Simulation summary

According to HSE06+D3(BJ), CH7Ga3O in P-1 has a theoretical bandgap of 3.65 eV.

According to r2SCAN, LaGaO3 in Pm-3m has a theoretical bandgap of 3.87 eV. In the lab, LaGaO3 (orthorhombic perovskite, Pnma) shows a band gap of 4.4 eV.

According to PBEsol+DMFT, Ga2CuV in P4/mmm has a theoretical bandgap of 0.00 eV.

At the HSE12s level, Mg2PbCl6 in P-31m (shear strain of +1.12% between the [1-100] and [11-20] directions) shows a theoretical bandgap of 5.25 eV.

At the HISS level, C2H7N3O2 in P-1 (at 1 GPa) shows a theoretical bandgap of 5.60 eV.

At the PBEsol+D3(BJ) level, SbCl5 in P63/mmc shows a theoretical bandgap of 1.66 eV.

According to HSE06, CdCu2GeTe4 in C2 has a theoretical bandgap of 0.47 eV.

According to HSE06@PBE, CdZnK6H10 in I-42m has a theoretical bandgap of 4.68 eV.

According to HSE06+D3(BJ), C18H10F3NO6S4 in P-1 (pressure: 2 GPa) (remark: doubtful: the cell isn't fully relaxed) has a theoretical bandgap of 1.77 eV.

At the LDA level, ordered Mg0.2Zn0.8O in Immm (+2% (001) biaxial strain) shows a theoretical bandgap of 1.20 eV. In experiments on Mg0.2Zn0.8O (alloy, wurtzite, P63mc), the optical gap is 3.75 eV (film, 300 K, nominal composition, Mg fraction 0.1725 by EDX, Tauc plot of absorption).

At the M06-SX level, CuInSi2O6 in R3 (+0.5% biaxial strain in the (0001) plane) shows a theoretical bandgap of 2.92 eV.

At the BLYP level, HfRh in P4/mmm (on the lattice of TiRh) shows a theoretical bandgap of 0.00 eV. In experiments on unstrained HfRh (phase not stated), the band gap is 0 eV (a metal, no gap).

At the PBEsol+D3(BJ) level, HgInO in Cmme shows a theoretical bandgap of 0.00 eV.

At the LAK level, InTa7 in Cmmm shows a theoretical bandgap of 0.00 eV.

According to PBEsol, MnZnS2 in P3m1 (spins alternating (10-10) planes) has a theoretical bandgap of 1.02 eV.

According to GW (G0W0 from HSE06), HfNa2Cs2S4 in C222 has a theoretical bandgap of 4.97 eV.